Simulation summary

With r2SCAN, we obtain for oxygen diffusion along the (11-21)[1-100] symmetric tilt grain boundary in hexagonal close-packed ruthenium (remark: this method missed its lab check) an energy difference between substitutional O and the most stable state of O there of 0.07 eV and an energy of the O interstitial relative to the lowest-energy O configuration there of 0.00 eV.

Calculations on intergranular diffusion of O along the Σ5 (210)[001] symmetrical tilt boundary in fcc Rh with r2SCAN (remark: this method missed its lab check) yield an energy difference between substitutional O and the most stable state of O there of 0.38 eV and an energy of the O interstitial relative to the lowest-energy O configuration there of 0.00 eV.